1. trigonal LaRhI (space group #164): r2SCAN density 6.25 g/cm³, energy above competing phases -25 meV/atom, cohesive energy 4.78 eV/atom
2. monoclinic Y₆As₅ (space group #12): r2SCAN density 5.21 g/cm³, energy above competing phases 20 meV/atom, cohesive energy 5.18 eV/atom, states at Fermi level 0.25 per eV per atom
3. orthorhombic GaPSe₂S₂ (space group #16): r2SCAN density 3.04 g/cm³, energy above competing phases 37 meV/atom, cohesive energy 3.27 eV/atom
4. tetragonal LiBa₂In₇ (space group #115): r2SCAN+rVV10 density 6.22 g/cm³, energy above competing phases 14 meV/atom, cohesive energy 2.97 eV/atom, states at Fermi level 0.31 per eV per atom
5. Sc3PtAl3Ge2 (space group P-62m): r2SCAN density 5.87 g/cm³, energy above competing phases -31 meV/atom, cohesive energy 4.98 eV/atom, states at Fermi level 0.44 per eV per atom
6. CuFeV4O12 (space group C2): r2SCAN+U density 3.55 g/cm³, energy above competing phases 21 meV/atom
7. Zn3BeSe4 (space group P-43m): r2SCAN density 5.09 g/cm³, energy above competing phases 17 meV/atom
8. Y6VO12 (space group R-3): r2SCAN density 5.17 g/cm³, energy above competing phases 99 meV/atom, cohesive energy 6.83 eV/atom, states at Fermi level 0.45 per eV per atom
9. tetragonal RbAuTe₂ (space group #127): r2SCAN+rVV10 density 6.38 g/cm³, energy above competing phases -19 meV/atom, cohesive energy 2.98 eV/atom
10. monoclinic Nb₆GeC₃ (space group #11): r2SCAN density 7.93 g/cm³, energy above competing phases 147 meV/atom, cohesive energy 7.03 eV/atom, states at Fermi level 0.42 per eV per atom
11. stannite-type CuZn₂GaS₄: r2SCAN density 4.27 g/cm³, energy above competing phases 3 meV/atom, cohesive energy 3.53 eV/atom
12. wurtzite CdS (space group #186): r2SCAN+rVV10 density 4.79 g/cm³, energy above competing phases -396 meV/atom, cohesive energy 2.98 eV/atom; vs experiment: density = 4.9 g/cm³, cohesive energy = 538 kJ/mol (heats of formation)
13. orthorhombic MnCoAl₅ (space group #63): r2SCAN density 4.20 g/cm³, energy above competing phases 13 meV/atom, cohesive energy 4.01 eV/atom, states at Fermi level 0.31 per eV per atom
14. TaRhGe (space group Pnma): r2SCAN density 12.95 g/cm³, energy above competing phases 31 meV/atom, cohesive energy 6.32 eV/atom, states at Fermi level 0.17 per eV per atom
15. orthorhombic Mg₃CdS₄ (space group #31): r2SCAN+rVV10 density 2.83 g/cm³, energy above competing phases 36 meV/atom, cohesive energy 3.81 eV/atom
16. MoBr2Cl3 (space group P-1): r2SCAN+U+rVV10 density 3.76 g/cm³, energy above competing phases 141 meV/atom